First-principles data

| Formula | Case | Method | Remark | Energy change on moving the solute from a substitutional site in bulk Ru to the segregation site [eV] |
|---|---|---|---|---|
| Pd solute at the (10-12)[1-210] symmetrical tilt grain boundary in hcp Ru | substitutional at a Ru site 1.9 Å from the GB plane, one solute per 0.69 nm² | r²SCAN | this method missed its lab check | -0.08 |